First-principles data

With HSE06 on r2SCAN geometries, we obtain for an O atom (bonded to 3 In and 1 Ga at 1.90 to 2.38 Å) in amorphous 2:3:1 indium-gallium-zinc oxide (quenched sample no. 5, free of defects) (remark: such values missed their lab check; a learned potential made the glass) a ¹⁷O C_Q of -2.80 MHz.
Calculations on an O atom (bonded to 3 Ga; 3.74 Å from the defect) at an O vacancy with two H 2.7 and 4.2 Å away (charge +2; as one H on metal and a hydroxyl; the missing O was bonded to 3 Ga; the metals nearest to the vacant site are Ga at 2.0 Å, Ga at 2.1 Å, Ga at 2.4 Å, Ga at 2.8 Å and Ga at 3.4 Å) in amorphous Ga-Zn oxide (Ga:Zn = 5:1) with HSE06 on r2SCAN geometries (remark: such values missed their lab check; a learned potential made the glass) yield a ¹⁷O C_Q of 6.63 MHz.
Calculations on an O atom (bonded to 2 In and 1 Ga; 3.20 Å from the defect) at an O vacancy (charge 0; the missing O was bonded to 3 In and 1 Ga; nearest metals In at 1.6 Å, In at 2.0 Å, Ga at 2.4 Å, In at 2.4 Å and In at 3.7 Å) in indium gallium oxide (amorphous, 1 In per 1 Ga) with DFT (r2SCAN) (remark: such values missed their lab check; a learned potential made the glass) yield a ¹⁷O C_Q of 4.43 MHz and an EFG tensor asymmetry of 0.75.
With HSE06 on r2SCAN geometries, we obtain for an O atom (bonded to 3 Ga; 2.69 Å from the defect) at interstitial H (charge -1; as H on metal; nearest metals Ga at 1.6 Å, Ga at 2.3 Å, Ga at 2.4 Å, Ga at 2.9 Å and In at 3.2 Å) in indium gallium oxide (amorphous, 1 In per 5 Ga) (remark: such values missed their lab check; a learned potential made the glass; usually not the lowest form at this charge) a ¹⁷O C_Q of 6.86 MHz.
With HSE06 on r2SCAN geometries, we obtain for an O atom (bonded to 1 In and 2 Ga at 1.93 to 2.14 Å) in amorphous In-Ga-Zn oxide (In:Ga:Zn = 1:4:1) (defect-free, quenched sample 5) (remark: such values missed their lab check; a learned potential made the glass) a ¹⁷O C_Q of 5.89 MHz.
With HSE06 on r2SCAN geometries, we obtain for an O atom (bonded to 3 In and 1 Zn; 2.80 Å from the defect) at an O vacancy with two H 4.1 and 4.2 Å away (charge 0; as two H on metals; the missing O was bonded to 4 In; the metals nearest to the vacant site are In at 2.3 Å, In at 2.6 Å, In at 2.6 Å, In at 2.8 Å and Zn at 3.0 Å) in amorphous In-Zn oxide (In:Zn = 1:2) (remark: such values missed their lab check; a learned potential made the glass) a ¹⁷O C_Q of 2.49 MHz.
With HSE06 on r2SCAN geometries, we obtain for an O atom (bonded to 3 In and 1 Zn; 3.25 Å from the defect) at an O vacancy with one H 2.6 Å away (charge -1; as H on metal; the missing O was bonded to 2 In and 1 Zn; the metals nearest to the vacant site are In at 1.5 Å, In at 1.9 Å, Zn at 3.3 Å, Zn at 3.4 Å and Zn at 3.5 Å) in InGaZnO4 in a low-density amorphous state at 5.53 g/cm³ (remark: such values missed their lab check; a learned potential made the glass; the structure isn't a minimum in HSE06; metals trap two of the electrons, and in HSE06 such forms are almost never as stable as charge +1) a ¹⁷O C_Q of -1.64 MHz.
With HSE06 on r2SCAN geometries, we obtain for an O atom (bonded to 1 In and 3 Ga; 3.24 Å from the defect) at an O vacancy (charge 0; the missing O was bonded to 1 In and 2 Ga; nearest metals Ga at 1.2 Å, In at 2.2 Å, Ga at 2.6 Å, Ga at 2.8 Å and Ga at 3.5 Å) in amorphous In-Ga oxide (In:Ga = 1:2) (remark: such values missed their lab check; a learned potential made the glass) a ¹⁷O C_Q of 2.28 MHz.
With HSE06 on r2SCAN geometries, we obtain for an O atom (bonded to 2 In and 1 Ga at 1.82 to 2.20 Å) in amorphous 3:2:1 indium-gallium-zinc oxide (quenched sample no. 5, free of defects) (remark: such values missed their lab check; a learned potential made the glass; the sign means little, as η is near 1) a ¹⁷O C_Q of 4.43 MHz.
Calculations on an O atom (bonded to 1 Ga and 2 Zn; 3.37 Å from the defect) at an O vacancy holding one H (charge +1; as H on metal; the missing O was bonded to 1 Ga and 3 Zn; nearest metals Ga at 1.9 Å, Zn at 2.0 Å, Zn at 2.5 Å, Zn at 2.6 Å and Zn at 3.5 Å) in amorphous Ga-Zn oxide (Ga:Zn = 1:2) with DFT (r2SCAN) (remark: such values missed their lab check; a learned potential made the glass) yield a ¹⁷O C_Q of 5.69 MHz and an EFG tensor asymmetry of 0.30.
With HSE06 on r2SCAN geometries, we obtain for an O atom (bonded to 3 In and 1 Ga at 1.89 to 2.28 Å) in indium gallium oxide (amorphous, 2 In per 1 Ga) (quenched sample no. 8, free of defects) (remark: such values missed their lab check; a learned potential made the glass) a ¹⁷O C_Q of 2.86 MHz.
Calculations on an O atom (bonded to 1 Ga and 3 Zn; 2.68 Å from the defect) at an O vacancy holding one H (charge +1; as H on metal; the missing O was bonded to 2 Ga and 1 Zn; nearest metals Ga at 1.6 Å, Ga at 2.0 Å, Zn at 2.5 Å, Zn at 3.1 Å and Zn at 3.3 Å) in gallium zinc oxide (amorphous, 1 Ga per 1 Zn) with LAK on r2SCAN geometries (remark: such values missed their lab check; a learned potential made the glass; the sign means little, as η is near 1) yield a ¹⁷O C_Q of 2.39 MHz.